First-principles data

PBE+D3(BJ) run on zirconium sulfide (ZrS2) (space group P21/c, No. 14) finished: energy relative to the Fm-3m structure = -222.2 meV/atom